DFT results

reaction H2* + Cl* → HCl* + H* on Sc/Si-terminated ScSi(010) (axes c < a < b)
functional: RPBE//rev-vdW-DF2
remark: freeing the products takes more than this barrier; probably too high; no saddle, and the path may rise further; a reactant or product has no intact minimum
peak energy of the proposed reaction pathway with respect to the separately adsorbed reactants: 1.97 eV

conversion of H₂O* and Cl* to HCl* and OH* on the Si-terminated (210) facet of HfSi (unit cell with b < c < a)
functional: RPBE//rev-vdW-DF2
remark: freeing the products takes more than this barrier; no saddle was found on the path; a reactant or product has no intact minimum
peak energy of the proposed reaction pathway with respect to the separately adsorbed reactants: 1.11 eV